Calculated properties

According to r2SCAN+D3(BJ), ordered In₀.₅Ga₀.₁Al₀.₄Sb [Pm, no. 6] has a theoretical energy band gap of 0.53 eV. At the HSE06 level, a neutral hydrogen interstitial (Hᵢ) in ordered Hf₀.₂₅Zr₀.₂₅Ti₀.₅S₂ [P3m1, no. 156] (36-atom simulation cell) (remark: doubtful) shows a total magnetic moment per cell of 0.500 μB and a largest on-site spin moment of 0.211 μB. According to PBE, a neutral native boron interstitial (Bᵢ) in zinc-blende boron phosphide [F4̄3m, no. 216] (54-atom simulation cell) has a maximum host-atom displacement of 0.740 angstrom. According to LDA, B₂C₄Sc₃Zr [Amm2, no. 38] has a theoretical energy band gap of 0.00 eV. At the rev-vdW-DF2 level, a sheet of PtSeTe [P3m1] (1 layer) (remark: doubtful) shows a cleavage energy of 0.54 J m⁻². At the PBEsol level, NiPdSi₂ (0 1 0) [Pmn2₁, no. 31] (thickness t = 10.7 Å) shows a theoretical energy band gap of 0.00 eV. According to PBE, rutile vanadium dioxide (1 0 0) (thickness t = 9.2 Å) has a mean NN distance of 1.843 angstrom, a slab thickness d between the centres of the outermost atoms of 8.848 angstrom and a minimum distance between any two atoms of 1.757 angstrom. According to PBE, a neutral native antimony interstitial (Sbᵢ) in K₂S₆Sb₂Zr [P3̄, no. 147] (33-atom cell, μi = μi(pure element)) (remark: doubtful: it includes the strain energy of another functional's geometry) has an E_form of 2.54 eV. According to PBE, P substituting for N (next to 3 Ta and 3 W) in TaW2CN2 [Cm] (16.7% P) has an a-axis length of 7.770 angstrom, a unit cell dimension b of 2.972 angstrom, a cell length c of 5.912 angstrom, an average nearest-neighbor distance at the 6-coordinate dopant site of 2.353 angstrom and a volume change per atom of 5.063 %. According to PBE, Al₂LaPb₂ (101̄1) [P3̄m1, no. 164] (thickness t = 7.3 Å) has a surface energy of 0.33 J m⁻². According to r2SCAN+rVV10, a (0001)-cut slab of ruthenium metal (Ru) (~11 Å thick, outermost Ru replaced by Pt) has a WF of 5.49 eV. At the PBEsol level, AgCo [P6̄m2, no. 187] shows a C11 of 266.6 GPa, a C12 of 149.0 GPa, a C13 of 88.39 GPa, a C33 of 237.9 GPa and a C44 of 40.51 GPa. According to vdW-DF2, In substituting for W (site 1 of 3) in W3MoSe7Te [Cm] (1 in 6) has a theoretical energy of the lowest unoccupied state relative to the highest occupied state of 0.000 eV. According to r2SCAN, the (11-20) surface of Ti4CN3 [R-3m] (6.0 Å film) has a density of states within about 0.2 eV of the Fermi energy of 0.532 states/eV per atom. According to SevenNet-l3i5 (machine-learned potential), CaO₆RuScSr [R3, no. 146] has a volume of 12.8 Å³ per atom. According to r2SCAN, GaInO₃ [R3c, no. 161] has a hole effective mass (harmonic mean over directions) of 1.529 m₀. At the PBEsol level, a neutral Li interstitial in Sn4Ge5Si5 [P1] (28-atom cell) (remark: doubtful) shows a density of states within about 0.4 eV of the Fermi energy of 0.162 states/eV per atom. According to PBE0, ordered AlTe₀.₂₅Se₀.₅S₀.₂₅ [P3m1, no. 156] has a theoretical widest DOS gap near the Fermi level EF of 1.999 eV and a theoretical energy of the lowest unoccupied state relative to the highest occupied state of 1.999 eV. In the lab, GaP (cubic, F-43m) shows an electron affinity of 4 eV. At the HSE06@PBE level, the (0001) surface of GaP [R-3m] (6.3 Å film) shows an EA of 2.74 eV. According to PBE, the (100) surface of RuCuAl4 [I422] (9.0 Å film) has a mean NN distance of 2.522 angstrom, a slab thickness d between the centres of the outermost atoms of 7.408 angstrom and a minimum distance between any two atoms of 2.494 angstrom. Experimentally, bulk AgCl (Fm-3m) has a band gap of 3.2 eV (indirect). At the r2SCAN+rVV10 level, rock-salt silver(I) chloride (1 1 0) [Fm3̄m, no. 225] (thickness t = 3.8 Å) shows a theoretical energy band gap of 2.15 eV. In the lab, SiO2 (amorphous) shows an ionisation energy of 9.4 eV. At the PBEsol level, the (1 0 0) face of silicon dioxide (SiO₂) [Pna2₁, no. 33] (thickness t = 5.1 Å) shows an ionisation energy of 8.42 eV. Experimentally, PbSeO3 (P21/m) has a formation enthalpy of -537.6 kJ/mol (monoclinic, 298 K). According to MACE-MPA-0 (machine-learned potential), molybdomenite (lead selenite) (remark: doubtful: it includes the strain energy of another functional's geometry) has a formation energy from the elements of -1.19 eV per atom. In experiments on undoped TiO2 (rutile, P42/mnm), the band gap is 3.0 eV. According to HSE06, a neutral hydrogen interstitial (Hᵢ) in rutile titania [P4₂/mnm, no. 136] (24-atom simulation cell) has a theoretical widest DOS gap near the Fermi level EF of 3.483 eV and a theoretical energy of the lowest unoccupied state relative to the highest occupied state of 0.000 eV.